DFT results

## non-crystalline Si3N4 with 4.3 surface NH2 and 4.3 surface NH per square nanometer, reaction W(CO)6 → WC6O6* (in which the surface's Si-N bond parts), cell footprint 1.16 nm²
r²SCAN+rVV10 results
remark: one patch of a glass that a learned potential made; the slab has a lower form
dTS(O–Si) of the bond formed in the reaction: 2.33 angstrom
dTS(C–N) of the bond formed in the reaction: 1.51 angstrom
dTS(Si–N) of the bond cleaved in the reaction: 1.91 angstrom
lower limit of the transition-state imaginary frequency: 163 1/cm